DFT results

compound	space group	method	colour CIELAB (L*)	colour CIELAB (a*)	colour CIELAB (b*)	colour CIELAB (C*)
Sc$_{2}$Ni$_{2}$Zn$_{3}$	C2/m	DFT-r2SCAN	77	3	1	3